Q: What does hybrid DFT (HSE06) give for monoclinic silver manganese fluoride (Ag<sub>3</sub>MnF<sub>7</sub>) (space group Cm)?
A: The calculated E<sub>gap</sub> is 2.47 eV.

Q: What does DFT-LDA give for the (010) surface of orthorhombic cesium sodium hydride (CsNa<sub>2</sub>H<sub>3</sub>) (space group Immm) (9.5 Å thick layer)?
A: The calculated E<sub>gap</sub> is 2.42 eV.

Task: estimate the HSEsol result for monoclinic CaAuGa intermetallic (space group C2/m).
Answer: calculated E<sub>gap</sub> 0.00 eV

Task: estimate the HISS result for the (110) surface of orthorhombic NbPt<sub>2</sub> intermetallic (space group Immm) (9.1 Å thick layer).
Answer: calculated E<sub>gap</sub> 0.00 eV

Task: estimate the hybrid DFT (HSE06) result for Zr2InAl (space group I4/mmm).
Answer: calculated E<sub>gap</sub> 0.00 eV

Task: estimate the HSEsol result for the (110) surface of tetragonal Mn<sub>2</sub>Fe<sub>3</sub>Pt<sub>2</sub>Ni<sub>3</sub> intermetallic (space group P4mm) (3.7 Å thick layer) (remark: not the ground state).
Answer: calculated E<sub>gap</sub> 0.00 eV

Task: estimate the hybrid DFT (HSE06) result for a film, in (10-10) orientation, of titanium zinc nitride (Ti<sub>2</sub>ZnN) (t ≈ 13 Å, outermost Ti atoms replaced with Cr).
Answer: calculated E<sub>gap</sub> 0.00 eV

Task: estimate the AM05 result for the (001) surface of tetragonal iron aluminum germanide (FeAlGe) (space group P4/nmm) (21.9 Å thick layer).
Answer: calculated E<sub>gap</sub> 0.00 eV